{"compound": "wurtzite GaSb", "system": "(10-10) surface plane, 7.5 Å film", "method": "PBE+D3(BJ)", "remark": "doubtful: it includes the strain energy of another functional's geometry", "surface energy [J/m²]": 0.58}